DFT results

compound & space group & theory & refractive index at 589 nm in a direction 35° from the a axis & refractive index for 589 nm light polarised at an angle of 44° to the b-axis & 589 nm refractive index for polarization 35° off the c-axis \\
\hline
C7H8N2O3S & P-1 & r2SCAN+rVV10 shifted to the HSE06 gap & 1.55 & 1.93 & 2.24 \\